DFT results

## W2V3 [Fmmm]
r²SCAN-L results
computed band-gap energy: 0.00 eV

## ZnIn2TiO6 [R3, no. 146], -3% uniaxial strain along [0001]
HSE06 hybrid DFT results
computed band-gap energy: 3.98 eV

## AuAgIn3Sn [Pmm2, no. 25], at 3 GPa
HSE06 hybrid DFT results
computed band-gap energy: 0.00 eV

## Na4Ag2PSb [Amm2, no. 38]
HSE12s results
computed band-gap energy: 1.14 eV